First-principles data

When a Ge dangling bond (backed by two Ge and one Si) with added SH near the interface of SiO2 on relaxed Si0.25Ge0.75(001) (Si0.25Ge0.75 side of interface 2, d = 0.5 Å) is calculated with r2SCAN (remark: one site in one model; the site was built around H, so may be tight; a lower structure may be missing; the passivant also bonds to other atoms; its rebonding leaves an atom further out short of a bond; its depth differs with its charge; not checked against measurements), the binding energy (positive if bound) relative to a free SH radical, charge +1 before and after is 1.88 eV.